Calculated properties

We ran DFT (PBEsol) on a (110)-oriented surface of Ga3Ni2Mn (P4/mmm) (5.8 Å thin film) and found that its surface energy is 1.52 J/m².
We ran PET-OMAD-S (machine-learned potential) on MoV6Ge (Pm-3) and found that its volume is 13.4 Å³ per atom.
We ran PBEsol+D3(BJ) on a (001)-oriented surface of pyrite-type plumbic oxide (Pa-3) (8.1 Å thin film) and found that its electron affinity is 6.95 eV.
When a gallium atom occupying a ruthenium lattice site in Heusler AlRu2Nb (1 out of 16) is calculated with DFT (PBEsol), the substitution energy is 1.76 eV.